Computed values

Y2Hf2Ir3 [R-3m, #166], (10-11) facet, 3.9 Å thin film by r²SCAN => surface energy σ 1.84 J/m^2
Hf4ZrS9Te [P3m1], neutral Hf vacancy (site 1 of 4), 45-atom cell, from the pure elements by PET-OMat-S (machine-learned potential) (remark: doubtful: it includes the strain energy of another functional's geometry) => formation energy E_f 4.16 eV